Simulation summary

scalar-relativistic r²SCAN run on an isolated pair of neutral P and Sn atoms, lowest electronic state found, classical scattering by the repulsive part of the potential, by centre-of-mass energy (remark: not checked against measurements) finished: momentum-transport cross section for collisions at 100 eV = 4.01 Å², momentum-transport cross section for collisions at 300 eV = 2.42 Å², momentum-transport cross section for collisions at 1000 eV = 1.27 Å², momentum-transport cross section for collisions at 3000 eV = 0.608 Å²
scalar-relativistic MP2 run on isolated neutral Sb–Ba atom pair, lowest-lying state found, classical elastic scattering, repulsive part of the interaction, vs. relative kinetic energy (remark: not checked against measurements) finished: momentum-transport cross section for collisions at 100 eV = 6.35 Å², momentum-transport cross section for collisions at 300 eV = 3.92 Å², momentum-transport cross section for collisions at 1000 eV = 2.17 Å², momentum-transport cross section for collisions at 3000 eV = 1.14 Å²